1. wurtzite GaN [P63mc], Ti on Ga's site, charge 0, spin 1/2, about Cs symmetry, nucleus: Ti with 4 N at 1.99 to 2.04 Å, part of the defect and with the most spin: HSE06 (remark: transition-metal guests' couplings missed their lab check; the orbital term is left out, and may be large) axial component of the ⁴⁷Ti hyperfine tensor, (A∥ − a_iso)/2 16.3 MHz